Simulation summary

bare TiN(100) surface relative to an amorphous Si3N4 surface with NH2 and NH densities of 4.3 and 4.3 nm⁻², initial uptake of (2,4-dimethylpentadienyl)(ethylcyclopentadienyl)ruthenium after the inhibitor butanethiol (100 Pa; a layer with a one-molecule gap in each cell wherever it stays), partial pressure of the precursor: 10 Pa / transition-state theory on optB88-vdW//r2SCAN+rVV10 (no better than guessing on published processes) (remark: r2SCAN+rVV10 missed its lab check on sticking probabilities; first steps on ideal surfaces, not a film's selectivity; one patch of a glass that a learned potential made; the limits are for a further step that takes 1 s or no time; the slab has a lower form; this approach missed its lab check on selectivity; uptake on Si3N4 may be too low; uptake on TiN(100) may be too low) / lower limit of log10 of the uptake rate on TiN(100) over that on Si3N4 at 150 °C: -66.9 / lower limit of log10 of the uptake rate on TiN(100) over that on Si3N4 at 250 °C: -48.2 / lower limit of log10 of the uptake rate on TiN(100) over that on Si3N4 at 350 °C: -41.4 / upper limit of the common logarithm of the ratio of the uptake rate on the (100) surface of TiN to that on Si3N4 at 150 °C: -52.3 / upper limit of the common logarithm of the ratio of the uptake rate on the (100) surface of TiN to that on Si3N4 at 250 °C: -43.0 / upper limit of the common logarithm of the ratio of the uptake rate on the (100) surface of TiN to that on Si3N4 at 350 °C: -37.1